Simulation summary

Sn replacing Ga, plus added F, near the interface of an amorphous HfO₂ layer on amorphous InGaZnO₄, 1.1 Å deep in a-InGaZnO₄, measured from interface 1; HISS (remark: one site in one model; a metastable level in HSE06; includes a wider rearrangement of the stack; the same calculation in HSE06 missed its lab check); Et − Ev (+1/0), a-InGaZnO₄: 1.87 eV
hydroxylated anatase TiO2(001), with 4.7 terminal OH per nm², reaction OH* + EtOH → OEt* + H2O (surface group's replacement), 1.28 nm² cell; HSE06-D3(BJ)//r2SCAN+rVV10 (remark: not checked against measurements); adsorption energy before reaction (negative if bound): -0.84 eV; E_rxn (separated products vs. separated reactants): -0.26 eV; reaction energy excluding product desorption (separated reactants to adsorbed products): -0.46 eV; desorption energy E_des (gaseous product): 0.21 eV
baddeleyite (ZrO₂), Ga-vacancy pair (GaZr–VO), charge 0, spin 1/2, on the O site with 3 Zr at a mean 2.09 Å, about C1 symmetry, nucleus: Zr with 6 O at 2.04 to 2.28 Å, 3.48 Å from the atom with the most spin; hybrid DFT (HSE06) (remark: hardly checked against measurements for such a metal; this charge is never the stable one; the orbital term is left out, and may be large; the isotropic part lacks core polarization); axial hyperfine parameter b of ⁹¹Zr (defined by A∥ = a + 2b): -9.94 MHz
Re at the coincidence interface of Cu(111) with bcc Ta(110), area per solute 0.78 nm², surface cell ratio 14:10, relative rotation 10.2°, residual Ta strain 3.1% / -2.7%; RPBE (remark: not checked against measurements; an idealized interface, with no sites tried inside the Ta); segregation energy at the most stable site, relative to a substitutional site in bulk Cu (negative = favorable segregation): -1.43 eV
Fe at the Σ19 (116) symmetric tilt grain boundary about [11̄0] in bcc Mo, solute coverage of one atom per 0.61 nm²; DFT (r2SCAN) (remark: not checked against measurements); E(solute at its as-cleaved free-surface site) − E(solute on a substitutional site in bulk Mo): -0.92 eV
the reaction Ti(CH3)2(Cp)* → Ti(CH3)2* + (Cp)* on Si/Ti-terminated C54-TiSi2(131) (axes a < b < c); RPBE//rev-vdW-DF2 (remark: this method puts whole depositions too far uphill); surface reaction energy ΔE, each adsorbate in its own cell: -0.53 eV
a-HfO₂ terminated by OH at an areal density of 6.7 nm⁻², band of the O-H stretch of weakly hydrogen-bonded OH bonded to two Hf (one mode per cell) at the reacting site after the step O-H* + SiMe3(NMe2) → O-SiMe3* + HNMe2, simulation cell of 1.2 nm²; DFT-PBEsol (remark: one small patch, and a learned potential made the glass; the product may have lower forms); average interatomic distance in the bonds that stretch: 0.974 angstrom
reaction Al(EtCp)(CH3)* → Al(CH3)* + (EtCp)* on Al-terminated NiAl(100); rev-vdW-DF2; dTS(Al-C), breaking bond: 2.40 angstrom; magnitude of the TS imaginary frequency with the slab atoms held fixed: 341 cm⁻¹; net QTAIM charge on the adsorbate in the transition state: -2.15 e; ΔZPE‡ (forward): -0.04 eV
amorphous In-Ga oxide (In:Ga = 2:1), O atom (neighbours In at 2.08 Å (which has 6 O), In at 2.11 Å (6 O), In at 2.14 Å (5 O), In at 2.32 Å (6 O)), defect-free, quenched sample 2, 1 eV broadening, energy scale calibrated to ZnO's measured peak; r2SCAN with a full core hole (remark: such values missed their lab check; a learned potential made the glass); O K-edge absorption onset at a cross section of 0.25 Mb: 531.92 eV; centre of gravity of the oxygen K-edge X-ray absorption spectrum over 528–548 eV: 538.52 eV; O K-edge XAS peak position (1st of 3 peaks): 533.3 eV; energy of the 2nd of 3 maxima in the oxygen K-edge X-ray absorption spectrum: 535.9 eV; photon energy at the 3rd of 3 O K-edge absorption maxima: 540.1 eV
Co(cyclo[C(CHCH3)CHCHCHCH])(EtCp) adsorbed on Co/Si-terminated CoSi2(110); r2SCAN+rVV10//rev-vdW-DF2 (remark: the same calculation in rev-vdW-DF2 missed its lab check); reaction energy of formation from solid cobalt, gaseous CH₄ and gaseous H₂: 14.82 eV
non-crystalline In-Ga oxide of metal composition In:Ga = 1:1, In atom (bonded to 5 O at 2.04 to 2.32 Å), defect-free quenched configuration #7; DFT (r2SCAN) (remark: such values missed their lab check, which had only other elements; a learned potential made the glass); C_Q(¹¹⁵In): -412 MHz; EFG tensor asymmetry: 0.58
InSb (F-43m) with C replacing 1.56% of the Sb atoms (2.3×10²⁰ cm⁻³), periodically arranged neutral impurities, cell dimensions from r2SCAN+rVV10 for the undoped crystal, no spin-orbit interaction; TASK on r2SCAN geometries (remark: not checked against measurements); Fermi level position below the valence band maximum: 0.127 eV; depth of the Fermi level below the CBM: 0.405 eV
Al(CH₃)₂Cl_ad → Al(CH₃)Cl_ad + CH₃_ad on I-precovered Al₃Ti(110) (Al-term., 6.4 I_ad/nm²), A = 1.4 nm²; rev-vdW-DF2 (remark: this method missed its lab check on clean surfaces' barriers; the layer has a lower arrangement that the search missed; the barrier may be too high, as the path starts above the reactants' lowest state; the surface itself rearranges; counts from the reactant's rearranged layer; the top may be too high, as its layer is in a higher form than the reactant's; DFT didn't follow the whole path); transition-state energy referenced to the vapour-phase reactant: 1.31 eV
C in Fd-3m, Be on C's site next to Mg on C's site, in its lowest form at each charge; DFT (r2SCAN); charge-state transition level (-/2-) referenced to the VBM: 2.70 eV; shift per unit pressure of the (-1/-2) defect level measured from the valence band edge, ET − EV: 3 meV/GPa; pressure coefficient of EC − ε(-1/-2): 2 meV/GPa
(V_O + F) near the interface of amorphous SiO₂ with overlying monoclinic HfO₂(001), located in the monoclinic-phase HfO₂, 0.5 Å off interface #2; TASK (remark: one site in one model; includes a wider rearrangement of the stack; the same calculation in HSE06 missed its lab check); trap energy above the monoclinic HfO₂ valence band, +1/-1 transition: 3.65 eV; trap energy above the monoclinic HfO₂ valence band, -1/-2 transition: 4.96 eV
InAl₃P₄ in P4̄3m, Ru at an interstitial site (Ruᵢ), ordered alloy; r2SCAN with HSE06 band edges (remark: a lower state may be missing; less sure for a partly filled d or f shell; a charge may not be stable; the host's gap may be too narrow); charge-state transition level (0/-) referenced to the VBM: 2.03 eV; charge-state transition level (0/-) under the CBM: 0.37 eV; charge-state transition level (-/2-) referenced to the VBM: 2.04 eV; charge-state transition level (-/2-) under the CBM: 0.36 eV